First-principles data

With r²SCAN+SOC, we obtain for the (001) surface of Te (Pm-3m) (9.7 Å film) (remark: doubtful) a vacuum work function of 4.4 eV. As measured, Te (P3121) has a work function of 4.7 eV (contact potential).